Simulation summary

| formula | symmetry | case | method | remark | result |
|---|---|---|---|---|---|
| Fe5Al2 | R-3m | (10-11) facet, 10.2-Å-thick slab | DFT-PBEsol | - | mean nearest-neighbour distance 2.391 Å; slab thickness between the outermost nuclei 9.540 Å; shortest interatomic distance d_min 2.356 Å |
| Ag9Cu | P4/mmm | (110) surface, 4.1 Å film | DFT (r2SCAN) | - | mean nearest-neighbour distance 2.764 Å; slab thickness between the outermost nuclei 2.116 Å; shortest interatomic distance d_min 2.567 Å |
| CrMn2Al | P4/mmm | (110) facet, 8.0-Å-thick slab | DFT-PBEsol | doubtful | mean nearest-neighbour distance 2.381 Å; slab thickness between the outermost nuclei 6.580 Å; shortest interatomic distance d_min 2.329 Å |
| PaO2 | Fm-3m | (311) facet, 8.1-Å-thick slab | DFT (r2SCAN) | - | mean nearest-neighbour distance 2.213 Å; slab thickness between the outermost nuclei 6.961 Å; shortest interatomic distance d_min 2.065 Å |
| CoPdNi2 | P3m1 | (11-20) facet, 3.9-Å-thick slab | DFT-PBEsol | - | mean nearest-neighbour distance 2.336 Å; slab thickness between the outermost nuclei 2.797 Å; shortest interatomic distance d_min 2.159 Å |
| ScTiTaO6 | P4_2nm | (100) facet, 7.1-Å-thick slab | DFT (r2SCAN) | - | mean nearest-neighbour distance 1.904 Å; slab thickness between the outermost nuclei 6.813 Å; shortest interatomic distance d_min 1.767 Å |
| InMnF3 | Ama2 | (100) surface, 8.1 Å film | hybrid DFT (HSE06) | not the ground state | mean nearest-neighbour distance 2.047 Å; slab thickness between the outermost nuclei 6.546 Å; shortest interatomic distance d_min 1.943 Å |
| Mg2Sn5 | P4/mbm | (100) facet, 10.4-Å-thick slab | DFT (r2SCAN) | - | mean nearest-neighbour distance 3.051 Å; slab thickness between the outermost nuclei 9.490 Å; shortest interatomic distance d_min 3.005 Å |
| B20 PtAl | P2_13 | (001) facet, 7.3-Å-thick slab | DFT (r2SCAN) | - | mean nearest-neighbour distance 2.525 Å; slab thickness between the outermost nuclei 5.539 Å; shortest interatomic distance d_min 2.490 Å |
| AgBi2F8 | C2/m | (110) facet, 10.5-Å-thick slab | DFT-PBEsol | - | mean nearest-neighbour distance 2.167 Å; slab thickness between the outermost nuclei 10.56 Å; shortest interatomic distance d_min 2.019 Å |
| MoAl4 | I4/m | (110) facet, 9.3-Å-thick slab | DFT (r2SCAN) | - | mean nearest-neighbour distance 2.673 Å; slab thickness between the outermost nuclei 8.111 Å; shortest interatomic distance d_min 2.623 Å |
| AuCu | Pm-3m | (110) facet, 8.6-Å-thick slab | DFT (r2SCAN) | - | mean nearest-neighbour distance 2.638 Å; slab thickness between the outermost nuclei 6.644 Å; shortest interatomic distance d_min 2.624 Å |
| Si2CGe | Fmm2 | (110) facet, 13.0-Å-thick slab | DFT (r2SCAN) | - | mean nearest-neighbour distance 1.906 Å; slab thickness between the outermost nuclei 11.66 Å; shortest interatomic distance d_min 1.774 Å |
| ZnInF6 | R-3 | (11-20) surface, 7.9 Å film | DFT (r2SCAN) | - | mean nearest-neighbour distance 1.909 Å; slab thickness between the outermost nuclei 8.679 Å; shortest interatomic distance d_min 1.780 Å |
| ordered InSe0.5S0.5 | Pmn2_1 | sheet, 1 monolayer | HSE06+D3 | - | mean nearest-neighbour distance 2.550 Å; thickness between the outermost atoms 5.396 Å; cell length a 3.944 Å; lattice constant b 6.827 Å |
| Co3Ga | - | (100) film, around 7 angstroms thick, outermost gallium swapped out for indium | DFT-PBEsol | - | mean nearest-neighbour distance 2.406 Å; thickness between the outermost atoms 6.389 Å; substituent–host nearest-neighbor distance in the film 2.669 Å |
| TaRu5 | P-62m | (10-10) surface, 12.3 Å film | DFT (r2SCAN) | - | mean nearest-neighbour distance 2.610 Å; slab thickness between the outermost nuclei 10.88 Å; shortest interatomic distance d_min 2.488 Å |
| RuPt2Au | R-3m | (11-20) facet, 5.5-Å-thick slab | DFT (r2SCAN) | - | mean nearest-neighbour distance 2.593 Å; slab thickness between the outermost nuclei 4.351 Å; shortest interatomic distance d_min 2.456 Å |
| Nb6MoCr | I4/mmm | (100) surface, 9.0 Å film | DFT-PBEsol | - | mean nearest-neighbour distance 2.647 Å; slab thickness between the outermost nuclei 6.713 Å; shortest interatomic distance d_min 2.527 Å |
| K2UO4 | I4/mmm | (001) facet, 13.2-Å-thick slab | hybrid DFT (HSE06) | - | mean nearest-neighbour distance 2.231 Å; slab thickness between the outermost nuclei 10.45 Å; shortest interatomic distance d_min 1.883 Å |
| YbCuBi | P6_3mc | (10-10) facet, 7.9-Å-thick slab | DFT (r2SCAN) | - | mean nearest-neighbour distance 2.750 Å; slab thickness between the outermost nuclei 6.873 Å; shortest interatomic distance d_min 2.628 Å |
| tetragonal BaWO4 | - | (001) facet, 12.5-Å-thick slab | DFT (r2SCAN) | - | mean nearest-neighbour distance 1.948 Å; slab thickness between the outermost nuclei 11.28 Å; shortest interatomic distance d_min 1.776 Å |
| GdPdIn | P-62m | (10-10) surface, 13.1 Å film | DFT-PBEsol | - | mean nearest-neighbour distance 2.821 Å; slab thickness between the outermost nuclei 11.49 Å; shortest interatomic distance d_min 2.749 Å |
| BiTeCl | P6_3mc | sheet, 2-layer slab | r2SCAN+D3(BJ) | - | mean nearest-neighbour distance 2.968 Å; thickness between the outermost atoms 9.728 Å; mean interlayer spacing ⟨d⟩ 6.365 Å |